DFT results

When Cr2Nb5V5 (Pmmm) (1 + 1 superlattice) is calculated with r²SCAN, the mean distance from Nb to its 8 nearest neighbours is 2.708 Å.